compound  system  functional  remark  C 1s core-level binding energy (CLBE, from the surface's pre-adsorption vacuum level, aligned to one measured peak) [eV]
amorphous SiO2 surface at a coverage of 4.1 OH per nm²  C atom (in a molecule with no bond to the surface; bonded to 3 H and Si; one of 2 alike) of intact adsorbed SiMe2(NMe2)2, adsorbate coverage of 0.69 per nm²  r2SCAN ΔSCF on r2SCAN+rVV10 geometries  its lab check passed, but had no case like this; one small patch, and a learned potential made the glass; the surface is metastable, as it has a lower form  290.31